DFT results

1. 4H-SiC in #186, F-on-C substitution complexed with a Si vacancy, in its lowest form at each charge: HSE (remark: it may have changed its form; not checked against measurements) change in formation energy at +2% biaxial strain in the (001) plane (charge 0) -306 meV